First-principles data

We ran r2SCAN on Sr2CaSbO6 (C2/m) and found that its absolute value of the nuclear quadrupole coupling constant of calcium is 1.09 MHz, its highest NQR transition frequency for Ca is 0.231 MHz, its principal component of the electric field gradient at the antimony site is -1.09 ×10²¹ V/m², its electric field gradient asymmetry η at the antimony nucleus is 0.56, its absolute value of the nuclear quadrupole coupling constant of antimony is 14.3 MHz and its highest NQR transition frequency for Sb is 4.07 MHz. We ran r2SCAN on Au7GaGe2 (Cmmm) and found that its absolute value of the nuclear quadrupole coupling constant of germanium is 41.7 MHz and its highest NQR transition frequency for Ge is 6.95 MHz. When ZnRu2O6 (P42/mnm) is calculated with r2SCAN, the absolute value of the nuclear quadrupole coupling constant of ruthenium is 31.3 MHz and the highest NQR transition frequency for Ru is 8.32 MHz. We ran r2SCAN+rVV10 on Cs2RbGaSb2 (#72) and found that its absolute value of the nuclear quadrupole coupling constant of rubidium is 23.5 MHz, its highest NQR transition frequency for Rb is 12.2 MHz, its principal component of the electric field gradient at the gallium site is -0.76 ×10²¹ V/m², its electric field gradient asymmetry η at the gallium nucleus is 0.59, its absolute value of the nuclear quadrupole coupling constant of gallium is 3.16 MHz and its highest NQR transition frequency for Ga is 1.67 MHz. When Nb5GaGe2 (#140) is calculated with r2SCAN, the absolute value of the nuclear quadrupole coupling constant of germanium is 35.5 MHz and the highest NQR transition frequency for Ge is 5.87 MHz. We ran r2SCAN on MgAu8Al2 (#2) and found that its absolute value of the nuclear quadrupole coupling constant of aluminum is 2.96 MHz and its highest NQR transition frequency for Al is 0.835 MHz. When PdCu6Zn2 (C2/m) is calculated with r2SCAN, the absolute value of the nuclear quadrupole coupling constant of zinc is 3.95 MHz and the highest NQR transition frequency for Zn is 1.18 MHz. We ran r2SCAN on Ti6CuAl (P-6m2) and found that its absolute value of the nuclear quadrupole coupling constant of aluminum is 1.01 MHz and its highest NQR transition frequency for Al is 0.283 MHz. When BaLaPd4In2 (#187) is calculated with r2SCAN, the absolute value of the nuclear quadrupole coupling constant of lanthanum is 28.8 MHz, the highest NQR transition frequency for La is 6.17 MHz, the principal component of the electric field gradient at the indium site is 19.7 ×10²¹ V/m², the electric field gradient asymmetry η at the indium nucleus is 0.00, the absolute value of the nuclear quadrupole coupling constant of indium is 367 MHz and the highest NQR transition frequency for In is 61.2 MHz. When Hf3Pt4Bi2Sb2 (#121) is calculated with r2SCAN, the absolute value of the nuclear quadrupole coupling constant of antimony is 137 MHz and the highest NQR transition frequency for Sb is 41.2 MHz. We ran r2SCAN+rVV10 on Rb2Li2PaS4 (#12) and found that its absolute value of the nuclear quadrupole coupling constant of lithium is 0.047 MHz and its highest NQR transition frequency for Li is 0.026 MHz. When CuAlBr3Cl (#1) is calculated with r2SCAN+rVV10, the absolute value of the nuclear quadrupole coupling constant of aluminum is 0.987 MHz, the highest NQR transition frequency for Al is 0.277 MHz, the principal component of the electric field gradient at the chlorine site is 11.5 ×10²¹ V/m², the electric field gradient asymmetry η at the chlorine nucleus is 0.77, the absolute value of the nuclear quadrupole coupling constant of chlorine is 22.8 MHz and the highest NQR transition frequency for Cl is 12.4 MHz. When Ca2Zn4GaSi3 (P-4m2) is calculated with r2SCAN, the absolute value of the nuclear quadrupole coupling constant of gallium is 36.7 MHz and the highest NQR transition frequency for Ga is 18.4 MHz. We ran r2SCAN+rVV10 on Ag2AlSbTe4 (#82) and found that its absolute value of the nuclear quadrupole coupling constant of antimony is 19.9 MHz, its highest NQR transition frequency for Sb is 5.96 MHz, its principal component of the electric field gradient at the tellurium site is -20.3 ×10²¹ V/m² and its electric field gradient asymmetry η at the tellurium nucleus is 0.88. When Y2CoIrB2N2 (#115) is calculated with r2SCAN, the absolute value of the nuclear quadrupole coupling constant of nitrogen is 0.156 MHz and the highest NQR transition frequency for N is 0.135 MHz. We ran r2SCAN on ordered Zr0.5Ti0.5As (#186) and found that its absolute value of the nuclear quadrupole coupling constant of titanium is 11.7 MHz and its highest NQR transition frequency for Ti is 2.51 MHz. When Sc3MgHf2 (#123) is calculated with r2SCAN, the absolute value of the nuclear quadrupole coupling constant of hafnium is 614 MHz and the highest NQR transition frequency for Hf is 132 MHz. When CuCrIrO6 (#9) is calculated with r2SCAN+U, the absolute value of the nuclear quadrupole coupling constant of chromium is 16.0 MHz and the highest NQR transition frequency for Cr is 8.08 MHz. We ran r2SCAN+rVV10 on K2CaHgSb2 (Ibam) and found that its absolute value of the nuclear quadrupole coupling constant of calcium is 1.25 MHz, its highest NQR transition frequency for Ca is 0.244 MHz, its principal component of the electric field gradient at the antimony site is -27.3 ×10²¹ V/m², its electric field gradient asymmetry η at the antimony nucleus is 0.44, its absolute value of the nuclear quadrupole coupling constant of antimony is 359 MHz and its highest NQR transition frequency for Sb is 104 MHz. When La2ScAg3 (#123) is calculated with r2SCAN, the absolute value of the nuclear quadrupole coupling constant of scandium is 9.34 MHz and the highest NQR transition frequency for Sc is 2.00 MHz. When Ba2Mg2Bi2Sb (#12) is calculated with r2SCAN+rVV10, the absolute value of the nuclear quadrupole coupling constant of magnesium is 2.37 MHz, the highest NQR transition frequency for Mg is 0.655 MHz, the principal component of the electric field gradient at the bismuth site is 43.4 ×10²¹ V/m², the electric field gradient asymmetry η at the bismuth nucleus is 0.04, the absolute value of the nuclear quadrupole coupling constant of bismuth is 443 MHz and the highest NQR transition frequency for Bi is 73.8 MHz. We ran r2SCAN on Chevrel phase LiMo6Se8 (R-3) and found that its absolute value of the nuclear quadrupole coupling constant of molybdenum is 1.51 MHz and its highest NQR transition frequency for Mo is 0.446 MHz. We ran r2SCAN on K2Ni2CrSe4 (#12) and found that its absolute value of the nuclear quadrupole coupling constant of nickel is 13.4 MHz, its highest NQR transition frequency for Ni is 7.25 MHz, its principal component of the electric field gradient at the chromium site is 1.99 ×10²¹ V/m², its electric field gradient asymmetry η at the chromium nucleus is 0.27, its absolute value of the nuclear quadrupole coupling constant of chromium is 7.21 MHz and its highest NQR transition frequency for Cr is 3.65 MHz. We ran r2SCAN on CsLa(SeO4)2 (#147) and found that its absolute value of the nuclear quadrupole coupling constant of lanthanum is 39.2 MHz, its highest NQR transition frequency for La is 8.41 MHz, its principal component of the electric field gradient at the selenium site is -6.05 ×10²¹ V/m² and its electric field gradient asymmetry η at the selenium nucleus is 0.00. We ran r2SCAN on monoclinic In2Ge2O7 and found that its absolute value of the nuclear quadrupole coupling constant of germanium is 25.7 MHz and its highest NQR transition frequency for Ge is 4.26 MHz. We ran r2SCAN on LaCo2B6 (Immm) and found that its absolute value of the nuclear quadrupole coupling constant of cobalt is 11.2 MHz and its highest NQR transition frequency for Co is 2.40 MHz. When La4CoPd (#15) is calculated with r2SCAN, the absolute value of the nuclear quadrupole coupling constant of palladium is 199 MHz and the highest NQR transition frequency for Pd is 55.7 MHz. We ran r2SCAN+rVV10 on La2GeS (#141) and found that its absolute value of the nuclear quadrupole coupling constant of germanium is 11.6 MHz, its highest NQR transition frequency for Ge is 1.93 MHz, its principal component of the electric field gradient at the sulfur site is 0.38 ×10²¹ V/m², its electric field gradient asymmetry η at the sulfur nucleus is 0.00, its absolute value of the nuclear quadrupole coupling constant of sulfur is 0.637 MHz and its highest NQR transition frequency for S is 0.318 MHz. When CaPd2Zn (R-3m) is calculated with r2SCAN, the absolute value of the nuclear quadrupole coupling constant of palladium is 132 MHz, the highest NQR transition frequency for Pd is 39.7 MHz, the principal component of the electric field gradient at the zinc site is 7.31 ×10²¹ V/m², the electric field gradient asymmetry η at the zinc nucleus is 0.00, the absolute value of the nuclear quadrupole coupling constant of zinc is 21.6 MHz and the highest NQR transition frequency for Zn is 6.47 MHz. We ran r2SCAN+U+rVV10 on Mo2Br8Cl (C2/m) and found that its absolute value of the nuclear quadrupole coupling constant of chlorine is 40.1 MHz and its highest NQR transition frequency for Cl is 20.1 MHz. When Ca3N2 (R-3c) is calculated with r2SCAN, the absolute value of the nuclear quadrupole coupling constant of nitrogen is 0.485 MHz and the highest NQR transition frequency for N is 0.364 MHz. We ran r2SCAN on Ba3PtIn3Sn2 (#189) and found that its absolute value of the nuclear quadrupole coupling constant of indium is 76.0 MHz, its highest NQR transition frequency for In is 12.6 MHz, its principal component of the electric field gradient at the tin site is -33.8 ×10²¹ V/m² and its electric field gradient asymmetry η at the tin nucleus is 0.00.